At the r2SCAN meta-GGA level, Cr migration by the interstitial mechanism in V2N in P-31m shows a Bader charge of Cr (in the lowest state) of -0.74 e, a magnetic moment of Cr (in the lowest state) of 0 μB, a relaxation volume (in the lowest state) of 13.7 Å³ and a shortest Cr-V distance (in the lowest state) of 1.95 Å.
At the r2SCAN meta-GGA level, an Cr-atom interstitial in amorphous SiCN:H film material with hydrogen concentration of 39 at.% (charge +1 e, most stable site in each amorphous cell, cell-averaged) (remark: the glass is a bond-switching model) shows a Bader charge of Cr of 0.86 e and a net spin moment of 5 μB.